{"compound": "Cd2OSe", "space_group": "Cmc21", "system": "(100) surface, 3.7 Å film", "method": "r2SCAN+D3(BJ)-ATM", "calculated lowest direct bandgap [eV]": 2.105}
{"compound": "CdHg2Zn2Te5", "space_group": "I-4m2", "system": "(100) face, 4.5 Å thick layer", "method": "HSE06", "calculated lowest direct bandgap [eV]": 2.239}
{"compound": "Ba4PI5", "space_group": "C2/m", "system": "(010) face, 9.7 Å thick layer", "method": "PBEsol", "calculated lowest direct bandgap [eV]": 1.598}
{"compound": "K2Ag2GeS4", "space_group": "Fddd", "system": "(001) surface, 10.4 Å film", "method": "HSE06", "calculated lowest direct bandgap [eV]": 3.251}
{"compound": "SrHSBr", "space_group": "P6_3mc", "system": "(11-20) face, 11.7 Å thick layer", "method": "HSE06", "calculated lowest direct bandgap [eV]": 4.767}
{"compound": "CaY2Se4", "space_group": "Imma", "method": "LDA", "calculated lowest direct bandgap [eV]": 0.886}
{"compound": "GaTaO4 (gallium tantalate)", "space_group": "I4_1md", "system": "(100) face, 9.8 Å thick layer", "method": "r2SCAN", "calculated lowest direct bandgap [eV]": 2.352}
{"compound": "Rb2CdSnTe4", "space_group": "I-42m", "method": "r2SCAN", "calculated lowest direct bandgap [eV]": 1.419}
{"compound": "HfTi2SiO8", "space_group": "Imm2", "method": "N12-SX", "calculated lowest direct bandgap [eV]": 3.525}
{"compound": "SnS", "space_group": "I4/m", "system": "(110) surface, 11.8 Å film", "method": "LAK", "calculated lowest direct bandgap [eV]": 1.936, "measured": "bulk SnS (α, orthorhombic): smallest direct gap 1.3 eV"}
{"compound": "CsAgTeS3", "space_group": "P2_1/c", "system": "(001) face, 4.1 Å thick layer", "method": "PBEsol", "calculated lowest direct bandgap [eV]": 0.723}
{"compound": "Li3LaAs2", "system": "(10-10) slab, ~11 Å thick, outermost Li replaced by Cu", "method": "HSEsol", "calculated lowest direct bandgap [eV]": 0.844}
{"compound": "GaAl2BP4", "space_group": "P3m1", "system": "(11-20) face, 3.7 Å thick layer", "method": "r2SCAN", "calculated lowest direct bandgap [eV]": 1.625}
{"compound": "BaCaAsF", "system": "(101) film, about 8 Å thick (on the ordered crystal's own axes), with Zn for the outermost Ca", "method": "HSE06", "calculated lowest direct bandgap [eV]": 1.846}
{"compound": "CaLa2ThN4", "space_group": "I4/mmm", "system": "(100) face, 5.1 Å thick layer", "method": "PBEsol", "calculated lowest direct bandgap [eV]": 1.093}
{"compound": "ZrSnS3Se", "space_group": "Cm", "system": "sheet, 2 layers", "method": "r2SCAN-L", "calculated lowest direct bandgap [eV]": 0.995}
{"compound": "LiAg3Cl4", "space_group": "I-42m", "system": "(100) face, 11.6 Å thick layer", "method": "r2SCAN", "calculated lowest direct bandgap [eV]": 2.436}
{"compound": "CaP4", "space_group": "P2_1/c", "system": "(010) face, 7.7 Å thick layer", "method": "HSE06", "calculated lowest direct bandgap [eV]": 1.393}
{"compound": "Ca2HfO4", "space_group": "Pbam", "system": "(100) face, 14.2 Å thick layer", "method": "HSE06", "calculated lowest direct bandgap [eV]": 3.709}
{"compound": "KClF2", "space_group": "R-3m", "system": "(11-20) face, 8.6 Å thick layer", "method": "HSEsol", "calculated lowest direct bandgap [eV]": 5.269}
{"compound": "Cs2MgCl4", "space_group": "I4/mmm", "system": "(100) face, 12.6 Å thick layer", "method": "LDA", "calculated lowest direct bandgap [eV]": 4.164}
{"compound": "GaAl2PAs2", "space_group": "Immm", "system": "(100) face, 3.6 Å thick layer", "method": "PBEsol", "calculated lowest direct bandgap [eV]": 0.466}
{"compound": "KF", "space_group": "Pm-3m", "method": "LAK", "calculated lowest direct bandgap [eV]": 7.310, "measured": "KF (rocksalt, Fm-3m): band gap 10.7 eV"}
{"compound": "Zr3Ti2S10", "space_group": "C2/m", "system": "2D sheet, 1 layer thick", "method": "rVV10", "calculated lowest direct bandgap [eV]": 0.613}